Simulation summary

Crystal & Symmetry & Case & Functional & Elastic Debye temperature θ_D [K] \\
\hline
NaScTiPbO₆ & R3 & - & PBEsol & 472.2 \\
Ge₃C & P3̄m1 & - & PBEsol & 380.7 \\
ScWO4 & Cmmm & - & PBEsol & 522.5 \\
Ga₃BN₂P₂ & P4̄m2 & - & PBEsol & 607.5 \\
ZrNbMoIr & F4̄3m & - & PBEsol & 380.7 \\
ZrIrCoAl & F-43m & - & r2SCAN & 390.2 \\
TiRhAu & C2/c & - & HISS & 258.0 \\
Sr₂CdO₂Br₂ & C2/m & - & WC & 225.2 \\
MoRu2Al & P4/mmm & - & PBEsol & 504.9 \\
Rb₂InBiCl₆ & R3 & - & PBEsol & 124.9 \\
Nb6W & C2/m & - & PBEsol & 248.1 \\
Sc4PN3 & Pm-3m & - & PET-OMat-S (machine-learned potential) & 700.8 \\
Mg2TeSe & P4/nmm & 2 + 2 superlattice & PBEsol & 326.3 \\
ordered Mg₀.₅Cd₀.₂₅Zn₀.₂₅O & I4̄2m & - & AM05 & 397.8 \\
MgScNi & I4mm & - & optPBE-vdW & 363.9 \\
AcScSO₆ & P312 & - & PBEsol & 448.4 \\